Simulation summary

formula & case & method & remark & result \\
\hline
the reaction Rh(C2H4)2(Cp)* → Rh(C2H4)2* + (Cp)* on Rh(211) precovered with 7.3 CO per nm² & 1.78 nm² cell & r2SCAN+rVV10//rev-vdW-DF2 & the same calculation in rev-vdW-DF2 missed its lab check on clean surfaces' barriers; an adsorbate's ring lies on the surface, and has nearly left its metal; an adsorbed state may be short-lived; only an estimate, as no saddle converged; the slab's lower magnetic state isn't used; the top lies below the separated reactants or products & activation barrier from the adsorbed reactant -0.06 eV \\
the reaction CH3NCHCCH2* → CH2CCHNCH2* + H* on Al/Cu-terminated θ-CuAl2(101) & - & rev-vdW-DF2 & this method missed its lab check & activation barrier from the adsorbed reactant 1.31 eV \\
elementary step CH$_3$OH* → CH$_2$OH* + H* on D0₂₃-type ZrAl$_3$(110) with Al termination & - & rev-vdW-DF2 & this method missed its lab check & activation barrier from the adsorbed reactant 1.60 eV; energy of the transition state relative to the gas-phase reactant 0.81 eV \\
decomposition of SiH$_3$N(CH$_3$)$_2$* to N(CH$_3$)$_2$* + SiH$_3$* on CH$_2$CHCH$_2$-covered Ni/Si-terminated NiSi(111) at 1.7 CH$_2$CHCH$_2$/nm² & 1.16 nm² cell & RPBE//rev-vdW-DF2 & an adsorbed state may be short-lived; the reactant is unbound in this method, so this means little & activation barrier from the adsorbed reactant 0.18 eV \\